DFT results

When a nanosheet of ZrSn2S6 (using the TiSn2S6 cell parameters) is calculated with PBE, the IP is 6.50 eV.
When a nanosheet of ScSbSeTe2 is calculated with PBEsol (remark: doubtful), the IP is 5.02 eV.
When a nanosheet of TiO2 is calculated with LDA, the IP is 8.64 eV.
When a sheet of SnSe2 is calculated with SCAN, the IP is 6.26 eV.
We ran LDA on a sheet of Sn2SeS (on the lattice of Ge2SeS) and found that its IP is 4.35 eV.
We ran PBEsol on a nanosheet of In3GaS4 (-1% equibiaxial in-plane strain) (remark: doubtful) and found that its IP is 6.48 eV.
We ran r2SCAN on a nanosheet of Mg2SiSe6S (-1.5% equibiaxial in-plane strain) (remark: doubtful: the cells may differ in a second way, such as a distortion that only some of them made, so their differences needn't come from the stated change) and found that its IP is 6.20 eV.
When a nanosheet of SnGeSb4Te8 is calculated with PBE+D3(BJ) (remark: doubtful: the k-points may have missed a band edge, or a crossing of bands), the IP is 4.84 eV.
We ran PBEsol on a sheet of WMoO6 (+0.75% biaxial strain in its plane) (remark: doubtful) and found that its IP is 8.24 eV.
We ran PBEsol on a nanosheet of Hf2TiS6 (-0.75% equibiaxial in-plane strain) and found that its IP is 6.03 eV.
We ran r2SCAN on a nanosheet of MgCdBr4 and found that its IP is 7.56 eV.
We ran PBE on a sheet of GeS and found that its IP is 5.05 eV.
When a nanosheet of PbO is calculated with PBE, the IP is 4.63 eV.
We ran PBEsol on a sheet of InSbS3 (remark: doubtful) and found that its IP is 6.23 eV.
When a nanosheet of BiSbSe3 (+1% equibiaxial in-plane strain) is calculated with PBE, the IP is 5.66 eV.
We ran PBEsol on a nanosheet of MgPbO2 (+4% equibiaxial in-plane strain) and found that its IP is 4.49 eV.
We ran PBE+D3(BJ) on a nanosheet of Hg2SnBr6 and found that its IP is 6.64 eV.
When a sheet of Sb2S3 is calculated with PBE, the IP is 5.50 eV.
We ran PBE on a nanosheet of Sn2SeS3 (+3% equibiaxial in-plane strain) and found that its IP is 6.72 eV.
We ran PBEsol on a nanosheet of W2SSe3 (uniaxial strain of -0.8% in the sheet plane, transverse to the shortest primitive vector) (remark: doubtful) and found that its IP is 5.42 eV.
When a nanosheet of Bi2Ga2As3Br3 is calculated with LDA (remark: doubtful), the IP is 5.73 eV.
We ran rSCAN on a nanosheet of CdF2 and found that its IP is 9.14 eV.
We ran PBEsol on a nanosheet of W2Se3Te (uniaxial strain of +3% in the sheet plane, transverse to the shortest primitive vector, no Poisson relaxation) (remark: doubtful) and found that its IP is 5.27 eV.
We ran PBEsol on a nanosheet of In3Se2S (+0.5% equibiaxial in-plane strain) (remark: doubtful) and found that its IP is 6.16 eV.